DFT results

ordered Sn0.5Ge0.5 (space group P-1, #2), antimony dopant on a tin site (site 2 of 3), 1/12 substitution
functional: r2SCAN
average DOS within approximately ±0.4 eV of the Fermi level: 0.168 states/eV per atom

Ti2VC (space group P63/mmc, #194)
functional: PET-OMat-S (machine-learned potential)
average volume per atom: 13.4 Å³/atom

In2Cu2Sn (space group C2/c)
functional: PET-MAD-S 1.6 (machine-learned potential)
average volume per atom: 20.0 Å³/atom

Nb5Mn4Ru (space group P4/mmm, #123), (110) slab, film thickness 8.6 Å
functional: vdW-DF3-opt1
WF: 4.67 eV

TaMo3Se6Te2 (space group P-6m2, #187)
functional: r2SCAN+D3(BJ)
cell parameter a: 3.355 Å
cell parameter along the c axis: 26.88 Å

Ti3Ga2N (space group P4132, #213), sulfur dopant on a nitrogen site, 1/4 substitution
functional: optB88-vdW
average DOS within approximately ±0.4 eV of the Fermi level: 0.644 states/eV per atom

YRh4Ge2 (space group P42/mnm, #136)
functional: PBEsol
bulk modulus: 193 GPa

AgAuAl2O4 (space group P-6m2), neutral Ag-on-Al antisite, 32-atom cell, from the pure elements
functional: SevenNet-l3i5+D3(BJ) (machine-learned potential)
formation energy E_f: 9.14 eV

Ag7Al3 (space group P-1, #2), (100) slab, film thickness 7.8 Å
functional: LDA
remark: doubtful
average DOS within approximately ±0.2 eV of the Fermi level: 0.285 states/eV per atom

MoGeSi (space group P4/nmm), (100) surface, 13.6 Å film
functional: r2SCAN
E_surf: 2.10 J m-2

MgAl2B6 (space group P6/mmm), (10-10) surface, 18.2 Å film
functional: PBEsol
E_surf: 2.91 J m-2

CoPt3Se8 (space group R-3m, #166), 2D slab, 2L
functional: PBEsol
theoretical VBM–CBM gap: 0.00 eV